{"formula": "Mg₃CdPo₄", "sg": "P4̄3m", "case": "temperature: 600", "xc": "Boltzmann equation in r²SCAN+rVV10", "average phonon linewidth-to-frequency ratio at 600 K from the Boltzmann transport equation with r2SCAN [%]": 5.68}